DFT results

We ran r²SCAN on CrB-type CoY and found that its atomic volume is 20.8 Å³ per atom.
We ran r2SCAN+D3(BJ) on the lithium silver bismuth bromide Li2AgBiBr6 [R3, no. 146] (+3% biaxial strain in the (0001) plane) and found that its atomic volume is 27.6 Å³ per atom.
We ran PBEsol on intermetallic Sc2ZrAl6 [P6/mmm, no. 191] (remark: without LO-TO splitting) and found that its highest phonon wavenumber at q = 0 (without LO–TO splitting) is 414 cm⁻¹.
When the zirconium indium nitride Zr3InN [Pm-3m, no. 221] is calculated with r²SCAN, the minimum optical phonon frequency ω_min at the Γ point (imaginary modes negative) is 103.6 cm⁻¹.
We ran PBEsol on the barium titanium platinum oxide Ba2TiPtO6 [Fm-3m, no. 225] and found that its formation energy per atom is -2.42 eV per atom.
We ran PBEsol on intermetallic ReMo2Mn [F-43m, no. 216] (remark: not the ground state; without LO-TO splitting) and found that its highest phonon wavenumber at q = 0 (without LO–TO splitting) is 219 cm⁻¹.
When the titanium gallium phosphide Ti6Ga2P [P-62m, no. 189] is calculated with PET-OMat-S (machine-learned potential), the bulk modulus is 128 GPa.
When ordered In0.8Al0.2As [I-4, no. 82] is calculated with HSE06, the atomic volume is 27.2 Å³ per atom.
We ran r2SCAN+D3(BJ)-ATM on In5GaP4As2 [P1] (remark: doubtful: it includes the strain energy of another functional's geometry) and found that its formation energy per atom is -0.38 eV per atom.
When the cobalt cadmium germanide Co2Cd2Ge [P-3m1, no. 164] is calculated with rMS-RPBEl, the formation energy per atom is 0.10 eV per atom.
When MoWAl4 [Cmmm] is calculated with PBEsol (remark: without LO-TO splitting), the highest phonon wavenumber at q = 0 (without LO–TO splitting) is 337 cm⁻¹.
When intermetallic MoIr2 [Cmcm, no. 63] is calculated with PBEsol, the e-ph coupling constant is 0.377 and the 300 K electron mean free path is 8.036 nm.